Computed values

Calculations on the band of the rock of CH3 bonded to N (mixed with the antisymmetric N-C stretch of CH3 bonded to N; the 4th highest in wavenumber of 4 such; one mode per cell) at the reacting site after the step O-SiMe3* + SiH(NMe2)3 → O-SiH(NMe2)2* + SiMe3(NMe2) (earlier: SiMe3(NMe2) binds at O-H and loses NMe2 as HNMe2) on α-cristobalite SiO2(101) slab bearing 4.9 single silanols (≡Si-OH) per square nanometer of surface (supercell cross-section 1.6 nm²) with DFT (PBEsol) (remark: such values missed their lab check in r2SCAN+rVV10; the product may have lower forms) yield a harmonic frequency of 1033 1/cm.